Computed values

Formula; Space group; Case; Method; Remark; Result
zinc-blende gallium(III) arsenide; -; (B_Ga–H_i) defect complex, in its lowest form at each charge; DFT-HSE06; -; "CTL (0/-1) referenced to the valence band edge, cell volume changed hydrostatically by -1.5% 0.529 eV; CTL (0/-1) referenced to the valence band edge, cell volume changed hydrostatically by +1.5% 0.613 eV; Ev-referenced 0/-1 charge-state transition energy at -2% biaxial strain in the (001) plane, most favourable orientation 0.428 eV; Ev-referenced 0/-1 charge-state transition energy at +2% biaxial strain in the (001) plane, most favourable orientation 0.499 eV; (0/-1) charge transition level above the VBM at -1% strain under uniaxial stress along [110], most favorable defect orientation 0.505 eV; (0/-1) charge transition level above the VBM at +1% strain under uniaxial stress along [110], most favorable defect orientation 0.563 eV"
wurtzite GaN; P63mc; Pb on Ga's site, in its lowest form at each charge; DFT-HSE06; not checked against measurements; "CTL (0/-1) referenced to the valence band edge, cell volume changed hydrostatically by -1.5% 3.126 eV; CTL (0/-1) referenced to the valence band edge, cell volume changed hydrostatically by +1.5% 2.996 eV; (0/-1) charge transition level above the VBM at -2% biaxial strain in the (001) plane 3.063 eV; (0/-1) charge transition level above the VBM at +2% biaxial strain in the (001) plane 2.841 eV; defect level E(0/-1) − Ev, uniaxially stressed along [100] to -1% strain 3.033 eV; defect level E(0/-1) − Ev, uniaxially stressed along [100] to +1% strain 3.015 eV"
beta-silicon nitride; -; (C_N–O_i) defect complex, in its lowest form at each charge; DFT-HSE06; "the supercell may bias an open shell's anisotropy; its two charges lie on unlike sites or axes; not checked against measurements"; "CTL (+1/0) referenced to the valence band edge, cell volume changed hydrostatically by -1.5% 1.066 eV; (+1/0) charge transition level above the VBM at -2% biaxial strain in the (001) plane 0.583 eV; (+1/0) charge transition level above the VBM at -1% strain under uniaxial stress along [100], most favorable defect orientation 1.152 eV; (+1/0) charge transition level above the VBM at +1% strain under uniaxial stress along [100], most favorable defect orientation 1.360 eV"
wurtzite aluminum nitride; P6_3mc, #186; O_N, in its lowest form at each charge; DFT-HSE06; not checked against measurements; "CTL (+1/-1) referenced to the valence band edge, cell volume changed hydrostatically by -1.5% 5.204 eV; CTL (+1/-1) referenced to the valence band edge, cell volume changed hydrostatically by +1.5% 5.087 eV; (+1/-1) charge transition level above the VBM at -2% biaxial strain in the (001) plane 5.359 eV; (+1/-1) charge transition level above the VBM at +2% biaxial strain in the (001) plane 4.866 eV; (+1/-1) charge transition level above the VBM at -1% strain under uniaxial stress along [100], most favorable defect orientation 5.179 eV; (+1/-1) charge transition level above the VBM at +1% strain under uniaxial stress along [100], most favorable defect orientation 5.088 eV"
4H-silicon carbide; -; Tc_Si, in its lowest form at each charge; DFT-HSE06; not checked against measurements; "CTL (+1/0) referenced to the valence band edge, cell volume changed hydrostatically by -1.5% 1.636 eV; CTL (+1/0) referenced to the valence band edge, cell volume changed hydrostatically by +1.5% 1.595 eV; (+1/0) charge transition level above the VBM at -2% biaxial strain in the (001) plane 1.597 eV; (+1/0) charge transition level above the VBM at +2% biaxial strain in the (001) plane 1.470 eV; (+1/0) charge transition level above the VBM at -1% strain under uniaxial stress along [100], most favorable defect orientation 1.545 eV; (+1/0) charge transition level above the VBM at +1% strain under uniaxial stress along [100], most favorable defect orientation 1.560 eV"
anatase titania; I4_1/amd, #141; Ge_Ti, in its lowest form at each charge; DFT-HSE06; "the supercell may bias an open shell's anisotropy; not checked against measurements"; "CTL (+1/0) referenced to the valence band edge, cell volume changed hydrostatically by -1.5% 0.577 eV; (+1/0) charge transition level above the VBM at -2% biaxial strain in the (001) plane 0.632 eV; (+1/0) charge transition level above the VBM at -1% strain under uniaxial stress along [100], most favorable defect orientation 0.635 eV"
monoclinic HfO2; P21/c; F on O's site next to F on O's site, in its lowest form at each charge; DFT-HSE06; "the pair may not be bound; not checked against measurements"; "CTL (+2/0) referenced to the valence band edge, cell volume changed hydrostatically by -1.5% 5.201 eV; CTL (+2/0) referenced to the valence band edge, cell volume changed hydrostatically by +1.5% 5.276 eV; (+2/0) charge transition level above the VBM at -2% biaxial strain in the (001) plane 5.254 eV; (+2/0) charge transition level above the VBM at +2% biaxial strain in the (001) plane 5.272 eV; defect level E(+2/0) − Ev, uniaxially stressed along [100] to -1% strain 5.218 eV; defect level E(+2/0) − Ev, uniaxially stressed along [100] to +1% strain 5.247 eV"
silicon-I; -; Nb_i, in its lowest form at each charge; DFT-HSE06; -; "CTL (0/-1) referenced to the valence band edge, cell volume changed hydrostatically by -1.5% 0.920 eV; CTL (0/-1) referenced to the valence band edge, cell volume changed hydrostatically by +1.5% 0.968 eV; Ev-referenced 0/-1 charge-state transition energy at -2% biaxial strain in the (001) plane, most favourable orientation 0.826 eV; (0/-1) charge transition level above the VBM at -1% strain under uniaxial stress along [110], most favorable defect orientation 0.864 eV; (0/-1) charge transition level above the VBM at +1% strain under uniaxial stress along [110], most favorable defect orientation 0.919 eV"
C (carbon); Fd-3m, #227; (Al_C–B_C) defect complex, in its lowest form at each charge; DFT-HSE06; -; "CTL (+1/0) referenced to the valence band edge, cell volume changed hydrostatically by -1.5% 0.038 eV; CTL (+1/0) referenced to the valence band edge, cell volume changed hydrostatically by +1.5% 0.014 eV; Ev-referenced +1/0 charge-state transition energy at -2% biaxial strain in the (001) plane, most favourable orientation 0.025 eV"
theta-aluminum oxide; C2/m, #12; (Si_Al–Vac_O) defect complex, in its lowest form at each charge; DFT-HSE06; "the supercell may bias an open shell's anisotropy; not checked against measurements"; "CTL (0/-1) referenced to the valence band edge, cell volume changed hydrostatically by -1.5% 6.057 eV; CTL (0/-1) referenced to the valence band edge, cell volume changed hydrostatically by +1.5% 5.955 eV; (0/-1) charge transition level above the VBM at -2% biaxial strain in the (001) plane 6.112 eV; (0/-1) charge transition level above the VBM at +2% biaxial strain in the (001) plane 5.860 eV; defect level E(0/-1) − Ev, uniaxially stressed along [100] to -1% strain 5.993 eV; defect level E(0/-1) − Ev, uniaxially stressed along [100] to +1% strain 6.020 eV"
monoclinic ZrO2; P21/c; C on O's site next to a vacancy of O, in its lowest form at each charge; DFT-HSE06; "the supercell may bias an open shell's anisotropy; not checked against measurements"; "CTL (0/-1) referenced to the valence band edge, cell volume changed hydrostatically by -1.5% 4.416 eV; CTL (0/-1) referenced to the valence band edge, cell volume changed hydrostatically by +1.5% 4.404 eV; (0/-1) charge transition level above the VBM at -2% biaxial strain in the (001) plane 4.532 eV; (0/-1) charge transition level above the VBM at +2% biaxial strain in the (001) plane 4.345 eV; defect level E(0/-1) − Ev, uniaxially stressed along [100] to -1% strain 4.438 eV; defect level E(0/-1) − Ev, uniaxially stressed along [100] to +1% strain 4.369 eV"
B1 magnesia; -; Pt_Mg, in its lowest form at each charge; DFT-HSE06; "the supercell may bias an open shell's anisotropy; not checked against measurements"; "CTL (+1/0) referenced to the valence band edge, cell volume changed hydrostatically by -1.5% 3.348 eV; CTL (+1/0) referenced to the valence band edge, cell volume changed hydrostatically by +1.5% 3.276 eV; Ev-referenced +1/0 charge-state transition energy at -2% biaxial strain in the (001) plane, most favourable orientation 3.504 eV; Ev-referenced +1/0 charge-state transition energy at +2% biaxial strain in the (001) plane, most favourable orientation 3.301 eV; (+1/0) charge transition level above the VBM at -1% strain under uniaxial stress along [110], most favorable defect orientation 3.334 eV; (+1/0) charge transition level above the VBM at +1% strain under uniaxial stress along [110], most favorable defect orientation 3.270 eV"
alpha-quartz silicon dioxide; -; Y_Si, in its lowest form at each charge; DFT-HSE06; "the supercell may bias an open shell's anisotropy; not checked against measurements"; "CTL (0/-1) referenced to the valence band edge, cell volume changed hydrostatically by -1.5% 1.524 eV; CTL (0/-1) referenced to the valence band edge, cell volume changed hydrostatically by +1.5% 1.453 eV; (0/-1) charge transition level above the VBM at -2% biaxial strain in the (001) plane 1.547 eV; (0/-1) charge transition level above the VBM at +2% biaxial strain in the (001) plane 1.398 eV; (0/-1) charge transition level above the VBM at -1% strain under uniaxial stress along [100], most favorable defect orientation 1.510 eV; (0/-1) charge transition level above the VBM at +1% strain under uniaxial stress along [100], most favorable defect orientation 1.486 eV"
B4 zinc(II) oxide; -; (Vac_O–Vac_O) defect complex, in its lowest form at each charge; DFT-HSE06; "the pair may not be bound; its two charges lie on unlike sites or axes; not checked against measurements"; "CTL (+2/0) referenced to the valence band edge, cell volume changed hydrostatically by -1.5% 1.752 eV; CTL (+2/0) referenced to the valence band edge, cell volume changed hydrostatically by +1.5% 2.041 eV; (+2/0) charge transition level above the VBM at -2% biaxial strain in the (001) plane 1.618 eV; (+2/0) charge transition level above the VBM at -1% strain under uniaxial stress along [100], most favorable defect orientation 1.854 eV; (+2/0) charge transition level above the VBM at +1% strain under uniaxial stress along [100], most favorable defect orientation 1.930 eV"
InGaZnO4; P2/m; Hf on In's site next to a vacancy of Ga, with its cations ordered, in its lowest form at each charge; DFT-HSE06; "the supercell may bias an open shell's anisotropy; not checked against measurements"; "CTL (-1/-2) referenced to the valence band edge, cell volume changed hydrostatically by -1.5% 1.422 eV; CTL (-1/-2) referenced to the valence band edge, cell volume changed hydrostatically by +1.5% 1.450 eV; (-1/-2) charge transition level above the VBM at -2% biaxial strain in the (001) plane 1.616 eV; (-1/-2) charge transition level above the VBM at +2% biaxial strain in the (001) plane 1.235 eV; defect level E(-1/-2) − Ev, uniaxially stressed along [100] to -1% strain 1.454 eV; defect level E(-1/-2) − Ev, uniaxially stressed along [100] to +1% strain 1.422 eV"
zinc-blende Si0.5Ge0.5; -; (P_Ge–Sb_Si) defect complex, an ordered alloy, in its lowest form at each charge; DFT-HSE06; not checked against measurements; "CTL (+1/0) referenced to the valence band edge, cell volume changed hydrostatically by -1.5% 0.577 eV; CTL (+1/0) referenced to the valence band edge, cell volume changed hydrostatically by +1.5% 0.597 eV; Ev-referenced +1/0 charge-state transition energy at -2% biaxial strain in the (001) plane, most favourable orientation 0.475 eV; Ev-referenced +1/0 charge-state transition energy at +2% biaxial strain in the (001) plane, most favourable orientation 0.435 eV; (+1/0) charge transition level above the VBM at -1% strain under uniaxial stress along [110], most favorable defect orientation 0.505 eV; (+1/0) charge transition level above the VBM at +1% strain under uniaxial stress along [110], most favorable defect orientation 0.548 eV"